{"compound": "wurtzite GaN", "space_group": "P63mc", "system": "Rh on Ga's site, net spin 0 μB at charge +2 and 1 μB at charge +1", "method": "HISS", "remark": "such values missed their lab check", "emission FWHM at 0 K for electron capture in charge state +2 [eV]": 0.49}
{"compound": "monoclinic HfO2", "space_group": "P21/c", "system": "La on Hf's site next to a vacancy of O, on the O site with 3 Hf neighbours at a mean 2.08 Å, net spin 0 μB at charge +1 and 1 μB at charge 0", "method": "r²SCAN", "remark": "the host also self-traps holes; such values missed their lab check", "emission linewidth at 0 K for hole capture by the 0 charge state [eV]": 0.50}
{"compound": "4H-carborundum", "system": "Co interstitial defect, total magnetization (μB): 1 for q = 0, 0 for q = -1", "method": "r²SCAN", "remark": "one charge is never the lowest (negative U); such values missed their lab check", "emission FWHM at 0 K for electron capture in charge state 0 [eV]": 0.35, "emission linewidth at 0 K for hole capture by the -1 charge state [eV]": 0.36}
{"compound": "diamond cubic Si", "space_group": "Fd-3m", "system": "S on Si's site next to interstitial H, net spin 0 μB at charge +1 and 1 μB at charge 0", "method": "HISS", "remark": "depends on the cell's size; such values missed their lab check", "emission linewidth at 0 K for hole capture by the 0 charge state [eV]": 0.07}
{"compound": "α-quartz SiO2", "space_group": "P3221", "system": "interstitial Ir, net spin 1 μB at charge 0 and 0 μB at charge -1", "method": "r²SCAN", "remark": "such values missed their lab check", "emission FWHM at 0 K for electron capture in charge state 0 [eV]": 0.52, "emission linewidth at 0 K for hole capture by the -1 charge state [eV]": 0.53}
{"compound": "germanium", "system": "substitutional S dopant, total magnetization (μB): 0 for q = +2, 1 for q = +1", "method": "DD-r²SCAN", "remark": "such values missed their lab check", "emission FWHM at 0 K for electron capture in charge state +2 [eV]": 0.05, "emission linewidth at 0 K for hole capture by the +1 charge state [eV]": 0.05}
{"compound": "ordered Hf0.5Zr0.5O2", "space_group": "Pc", "system": "vacancy on the O sublattice, at an O site coordinated by 2 Hf and 2 Zr (mean distance 2.19 Å), magnetic moment 0 μB in charge state 0 and 1 μB in charge state -1, metastable configuration in charge state 0", "method": "r²SCAN", "remark": "the host also self-traps holes; such values missed their lab check", "emission linewidth at 0 K for hole capture by the -1 charge state [eV]": 0.47}
{"compound": "zincblende Si0.5Ge0.5", "system": "substitutional N impurity at the Si site, ordered alloy, total magnetic moment 1 μB for q = 0 and 0 μB for q = -1, metastable configuration for q = -1", "method": "r²SCAN", "remark": "the same atoms are lower as another defect; such values missed their lab check", "emission FWHM at 0 K for electron capture in charge state 0 [eV]": 0.07, "emission linewidth at 0 K for hole capture by the -1 charge state [eV]": 0.07}
{"compound": "alpha-aluminium oxide", "space_group": "R-3c", "system": "substitutional P impurity at the O site, total magnetization (μB): 1 for q = +4, 0 for q = +3", "method": "DD-r²SCAN", "remark": "it has rearranged away from the named sites; an unsure charge correction; such values missed their lab check", "emission FWHM at 0 K for electron capture in charge state +4 [eV]": 0.71, "emission linewidth at 0 K for hole capture by the +3 charge state [eV]": 0.72}
{"compound": "disilicon dinitride oxide", "space_group": "Cmc21", "system": "vacancy on the O sublattice, total magnetization (μB): 1 for q = -1, 0 for q = -2", "method": "HSE06", "remark": "a lower electronic state was found; such values missed their lab check", "emission linewidth at 0 K for hole capture by the -2 charge state [eV]": 0.73}
{"compound": "beta-trisilicon tetranitride", "system": "interstitial N, total magnetization (μB): 0 for q = +1, 1 for q = 0", "method": "HISS", "remark": "such values missed their lab check", "emission FWHM at 0 K for electron capture in charge state +1 [eV]": 0.80}
{"compound": "monoclinic ZrO2", "space_group": "P21/c", "system": "Te on O's site, on the O site with 4 Zr neighbours at a mean 2.21 Å, net spin 1 μB at charge +5 and 0 μB at charge +4, in a metastable form at charge +5", "method": "r²SCAN", "remark": "it has rearranged away from the named sites; one charge is never the lowest (negative U); an unsure charge correction; such values missed their lab check", "emission FWHM at 0 K for electron capture in charge state +5 [eV]": 0.49}
{"compound": "indium gallium zinc oxide", "space_group": "P2/m", "system": "pair made of a substitutional Li impurity at the Zn site and a vacancy on the O sublattice, ordered cation arrangement, O site bonded to 3 In and 1 Zn at 2.12 Å on average, net magnetization 1 μB (q = 0), 0 μB (q = -1)", "method": "r²SCAN", "remark": "one charge is never the lowest (negative U); one charge would lose its carrier to a band; such values missed their lab check", "emission linewidth at 0 K for hole capture by the -1 charge state [eV]": 0.42}